1. Ni4Rh5(001) in I4/mmm, no. 139, 3.6 Å film: HSE06 hybrid DFT (remark: doubtful) density of states within about 0.2 eV of the Fermi level 0.291 states/eV per atom
2. Ag9Cu in P4/m, (101) surface, 13.5 Å film: r2SCAN meta-GGA (remark: doubtful: the k-mesh, or the interpolation on it, may be too coarse) density of states within about 0.2 eV of the Fermi level 0.284 states/eV per atom
3. ZnLa2Mg in Fm-3m, no. 225: GGA-PBEsol density of states within about 0.2 eV of the Fermi level 0.953 states/eV per atom, mean Fermi velocity 3.767 10⁵ m/s, shear modulus (Hill average) 23.23 GPa, Young's modulus (Hill average) 59.09 GPa, elastic constant C11 57.28 GPa, elastic constant C12 36.13 GPa
4. Al2ZnAu2La(11-20) in P-3m1, no. 164, 8.8 Å film: r2SCAN meta-GGA (remark: doubtful) density of states within about 0.2 eV of the Fermi level 0.528 states/eV per atom
5. CuY2Mg2 in Ibam, no. 72: GGA-PBEsol density of states within about 0.2 eV of the Fermi level 0.798 states/eV per atom
6. Rb2CrCl4 in I4/mmm: r2SCAN meta-GGA density of states within about 0.2 eV of the Fermi level 0.115 states/eV per atom, spin polarisation near the Fermi level 100 %, largest spin moment on one atom 3.648 μB [experimental value: ordered moment = 3.8 μB (K2NiF4 type, for Cr, 4.3 K, neutron scattering)]
7. MoTiSi4(001) in C2/m, no. 12, 21.2 Å film: r2SCAN meta-GGA density of states within about 0.2 eV of the Fermi level 0.469 states/eV per atom
8. Ga2Cu2ScMg(11-20) in P-3m1, no. 164, 6.4 Å film: r2SCAN meta-GGA density of states within about 0.2 eV of the Fermi level 0.608 states/eV per atom
9. CoRuSc2(110) in P4/mmm, no. 123, 8.8 Å film: HISS density of states within about 0.2 eV of the Fermi level 0.563 states/eV per atom
10. PtRh4Ta5(110) in P4/mmm, no. 123, 8.0 Å film: HSE06 hybrid DFT density of states within about 0.2 eV of the Fermi level 0.699 states/eV per atom
11. Ni2Fe(001) in Cmcm, no. 63, 7.0 Å film: HSE06 hybrid DFT (remark: doubtful: the cells may be in different spin or electronic states, so their differences needn't come from the stated change) density of states within about 0.2 eV of the Fermi level 0.257 states/eV per atom, spin polarisation near the Fermi level -6.40 %, largest spin moment on one atom 3.374 μB
12. Pd6BBi2(111) in Fm-3m, no. 225, 4.8 Å film: vdW-DF2 (remark: doubtful) density of states within about 0.2 eV of the Fermi level 0.661 states/eV per atom
13. WC-type HfS in P-6m2, (11-20) surface, 10.1 Å film: DFT-LDA density of states within about 0.2 eV of the Fermi level 0.782 states/eV per atom
14. Ru2Zr3Si4(010) in C2/m, no. 12, 8.0 Å film: HSE06 hybrid DFT density of states within about 0.2 eV of the Fermi level 0.443 states/eV per atom
15. Ga3NAsSb(010) in Imm2, no. 44, 3.9 Å film: MS-PBEl (remark: doubtful: the k-points may have missed a band edge, or a crossing of bands) density of states within about 0.2 eV of the Fermi level 0.057 states/eV per atom
16. TiAgIn in C2/m, (100) surface, 7.1 Å film: r2SCAN meta-GGA density of states within about 0.2 eV of the Fermi level 0.719 states/eV per atom, largest spin moment on one atom 1.261 μB